compound, space group, functional, result
MnS2O6F2, P-3, r2SCAN+U+rVV10, effective mass of electrons in the (001) plane 0.59 m0; me* along c 0.63 m0
Na3LiMn2O6, C2/m, r2SCAN+U, effective mass of electrons along the crystallographic b axis 1.6 m0; electron effective mass along an axis tilted 10 degrees from [101] 2.0 m0; electron effective mass along an axis tilted 16 degrees from [10−1] 3.9 m0
GaTeSe2, P1, r2SCAN+rVV10, electron effective mass along an axis tilted 3 degrees from [1−10] 0.23 m0; electron effective mass along an axis tilted 5 degrees from [111] 1.3 m0; electron effective mass along an axis tilted 16 degrees from [01−1] 2.3 m0
Ba2NCl, R3m, r2SCAN+rVV10, effective mass of electrons in the (001) plane 0.65 m0; me* along c 0.81 m0
GdTmAg2Te4, Cmm2, r2SCAN+rVV10, me* along c 0.50 m0; effective mass of electrons along the crystallographic b axis 0.55 m0; electron effective mass along the a axis 2.1 m0
Rb4AuBrCl2, I4/mmm, r2SCAN+rVV10, effective mass of electrons in the (001) plane 0.61 m0; me* along c 11 m0
Tl2TmNpSe4, P2/m, r2SCAN+rVV10, effective mass of electrons along the crystallographic b axis 0.30 m0; electron effective mass along an axis tilted 2 degrees from [10−1] 1.4 m0; electron effective mass along an axis tilted 5 degrees from [101] 1.9 m0
Cs4PrAc3S8, R-3m, r2SCAN+rVV10, effective mass of electrons in the (001) plane 0.59 m0; me* along c 0.65 m0
BSeF, R3m, r2SCAN+rVV10, effective mass of electrons in the (001) plane 0.26 m0; me* along c 8.9 m0
KAgAuBr6, P1, r2SCAN+rVV10, electron effective mass at 20° from the normal to the ac plane 3.7 m0; electron effective mass along an axis tilted 12 degrees from [10−1] 6.2 m0; electron effective mass along an axis tilted 14 degrees from [1−11] 27 m0
Cs2AlPu3O12, R-3m, DFT (r2SCAN), effective mass of electrons in the (001) plane 4.2 m0; me* along c 6.5 m0
Rb2NiOsO6, P-3m1, r2SCAN+U, effective mass of electrons in the (001) plane 48 m0; me* along c 1.1 m0
La2TaO4Cl3, Pmmn, DFT (r2SCAN), electron effective mass along the a axis 0.54 m0
PbC2O4·2H2O, Pnma, r2SCAN+rVV10, electron effective mass along the a axis 5.8 m0; me* along c 12 m0; effective mass of electrons along the crystallographic b axis 17 m0
ilmenite ZnSnO3, -, DFT (r2SCAN), effective mass of electrons in the (001) plane 0.23 m0; me* along c 0.24 m0
K2BaSbH, P4/mmm, r2SCAN+rVV10, effective mass of electrons in the (001) plane 0.45 m0; me* along c 0.41 m0
SrTi4O8, C2/m, r2SCAN+U, effective mass of electrons along the crystallographic b axis 1.0 m0; electron effective mass along a direction 8° from [001] 12 m0; effective electron mass at 8° to the a* axis 41 m0
CaCu2O3, Pmmn, DFT (r2SCAN), electron effective mass along the a axis 1.2 m0; effective mass of electrons along the crystallographic b axis 17 m0; me* along c 28 m0
AgFeGe2O6, C2/c, r2SCAN+U, electron effective mass along an axis tilted 5 degrees from [101] 16 m0; electron effective mass along a direction 20° from [001] 32 m0
RbErZnS3, Cmcm, r2SCAN+rVV10, electron effective mass along the a axis 0.30 m0; me* along c 1.4 m0; effective mass of electrons along the crystallographic b axis 1.4 m0
BaCu2GeS4, I222, DFT (r2SCAN), me* along c 0.37 m0; electron effective mass along the a axis 0.44 m0; effective mass of electrons along the crystallographic b axis 0.65 m0
GdAgSe2, I4_1md, r2SCAN+rVV10, effective mass of electrons in the (001) plane 0.85 m0; me* along c 0.55 m0
Li3CeSc2Te6, C2/m, r2SCAN+rVV10, effective mass of electrons along the crystallographic b axis 0.58 m0; me* (⊥ bc) 0.58 m0; me* along c 0.73 m0
NbTeS4, P-1, r2SCAN+rVV10, electron effective mass along an axis tilted 10 degrees from [111] 0.43 m0; electron effective mass along an axis tilted 14 degrees from [1−11] 1.6 m0; electron effective mass along an axis tilted 16 degrees from [10−1] 2.8 m0
YSc2In3Se6, C2/m, r2SCAN+rVV10, effective mass of electrons along the crystallographic b axis 0.69 m0; electron mass 4° off the a-axis 0.71 m0; me* (4° from c*) 5.2 m0
BaMnBiF, P4/nmm, r2SCAN+rVV10, effective mass of electrons in the (001) plane 1.6 m0; me* along c 1.9 m0
Na2Ca2F7, P-4m2, DFT (r2SCAN), effective mass of electrons in the (001) plane 30 m0; me* along c 0.59 m0
CsPbYBr6, P312, r2SCAN+rVV10, effective mass of electrons in the (001) plane 2.2 m0; me* along c 5.7 m0
K2AgYBr6, P2_1/c, r2SCAN+rVV10, me* (14° from c*) 0.80 m0; effective mass of electrons along the crystallographic b axis 0.86 m0; electron mass 14° off the a-axis 0.89 m0
Cs2US4, I4/mmm, r2SCAN+rVV10, effective mass of electrons in the (001) plane 1.6 m0
Sr2CuF6, Pba2, DFT (r2SCAN), electron effective mass along the a axis 29 m0; effective mass of electrons along the crystallographic b axis 36 m0
Li4MgSeO6, C2, DFT (r2SCAN), electron effective mass along an axis tilted 3 degrees from [101] 0.60 m0; effective mass of electrons along the crystallographic b axis 0.76 m0; electron effective mass along an axis tilted 3 degrees from [10−1] 1.2 m0